Simulation summary

Pt(MeCp)Me3 adsorbed on β-Si3N4(0001) with 6.0 OH and 6.0 NH per nm², not dissociated, surface concentration 0.67E14 cm-2 by ωB97M-V//r²SCAN+rVV10 (remark: not checked against measurements; the surface is metastable, as it has a lower form) → adsorption energy (negative if bound) -0.71 eV